{"formula": "Sm5NiBi3", "sg": "No. 193", "xc": "PBEsol", "enthalpy of formation [eV per atom]": -0.77}
{"formula": "Ca4SiSBr2", "sg": "No. 66", "xc": "r2SCAN+rVV10", "enthalpy of formation [eV per atom]": -1.67}